Calculated properties

With HSE, we obtain for LiBaFeF6 (P312) a calculated minimum direct band gap of 6.33 eV.
With HSE, we obtain for C20H6F8N6O6 (P-1) a calculated minimum direct band gap of 5.23 eV and a calculated E_gap with SO coupling of 5.23 eV.
With HSE, we obtain for RbSeF5 (Pnma) a calculated minimum direct band gap of 6.27 eV and a calculated E_gap with SO coupling of 6.26 eV.
Calculations on RbKPoSe4 (Cm) with HSE yield a calculated minimum direct band gap of 1.80 eV, a calculated E_gap with SO coupling of 1.48 eV and a calculated minimum direct band gap with spin-orbit coupling of 1.73 eV.